{"formula": "Ca5Sr2Ba2", "sg": "C2/m, no. 12", "xc": "r2SCAN", "nearest-neighbour Ca–Ca distance [Å]": 3.82, "first-neighbor distance r(Ba–Ca) [Å]": 3.87, "nearest-neighbour Sr–Sr distance [Å]": 3.98}
{"formula": "C6H4BClF3NO2", "sg": "C2/c, no. 15", "xc": "r2SCAN+rVV10", "first-neighbor distance r(H–O) [Å]": 0.98, "first-neighbor distance r(C–H) [Å]": 1.08, "first-neighbor distance r(C–N) [Å]": 1.32, "first-neighbor distance r(C–F) [Å]": 1.34, "first-neighbor distance r(B–O) [Å]": 1.35, "nearest-neighbour C–C distance [Å]": 1.38}
{"formula": "Au4Pt4Pd", "sg": "I4/mmm, no. 139", "xc": "r2SCAN", "nearest-neighbour Pt–Pt distance [Å]": 2.78, "first-neighbor distance r(Pd–Au) [Å]": 2.82}
{"formula": "Ti2Ni9Zn", "sg": "P4/mmm", "xc": "r2SCAN", "nearest-neighbour Ni–Ni distance [Å]": 2.50, "first-neighbor distance r(Ni–Zn) [Å]": 2.50, "first-neighbor distance r(Ti–Ni) [Å]": 2.50}
{"formula": "LiNaRb2O2", "sg": "Ibam, no. 72", "xc": "r2SCAN+rVV10", "first-neighbor distance r(Li–O) [Å]": 2.12, "first-neighbor distance r(Na–O) [Å]": 2.31, "first-neighbor distance r(Rb–O) [Å]": 2.74}
{"formula": "LaCm4N5", "sg": "I4, no. 79", "xc": "r2SCAN", "dNN(Cm–N) [Å]": 2.40, "first-neighbor distance r(La–N) [Å]": 2.53}
{"formula": "Tl2CuNiCl6", "sg": "I4/mmm", "xc": "r2SCAN+U", "first-neighbor distance r(Cu–Cl) [Å]": 2.30, "first-neighbor distance r(Ni–Cl) [Å]": 2.31, "first-neighbor distance r(Tl–Cl) [Å]": 3.38}
{"formula": "IrTiScO6", "sg": "P-31c, no. 163", "xc": "r2SCAN", "first-neighbor distance r(Ir–O) [Å]": 1.96, "first-neighbor distance r(Ti–O) [Å]": 1.96, "first-neighbor distance r(Sc–O) [Å]": 2.13}
{"formula": "Zn3IrSc3Ge2", "sg": "P-62m, no. 189", "xc": "r2SCAN", "first-neighbor distance r(Zn–Ge) [Å]": 2.57, "first-neighbor distance r(Ir–Zn) [Å]": 2.58, "first-neighbor distance r(Sc–Ir) [Å]": 2.72}
{"formula": "AgRh3Y4", "sg": "P4/mmm, no. 123", "xc": "r2SCAN", "first-neighbor distance r(Y–Rh) [Å]": 2.93, "first-neighbor distance r(Y–Ag) [Å]": 3.15}
{"formula": "In3Au2CuY2Ca", "sg": "Amm2, no. 38", "xc": "r2SCAN", "first-neighbor distance r(Cu–In) [Å]": 2.70, "first-neighbor distance r(Au–In) [Å]": 2.95, "first-neighbor distance r(Y–Au) [Å]": 3.02, "first-neighbor distance r(Ca–Au) [Å]": 3.07}
{"formula": "Bi2CrTi8", "sg": "Immm, no. 71", "xc": "r2SCAN", "first-neighbor distance r(Ti–Cr) [Å]": 2.30, "nearest-neighbour Ti–Ti distance [Å]": 2.72, "first-neighbor distance r(Ti–Bi) [Å]": 2.97}